Computed values

ZnCdAl2Br8 (space group P1)
functional: rVV10
calculated smallest direct gap: 2.676 eV

MgCd3SeTe3 (space group Pmm2), +2% uniaxial strain along [010], other dimensions held
functional: PBE0-1/3
calculated smallest direct gap: 2.853 eV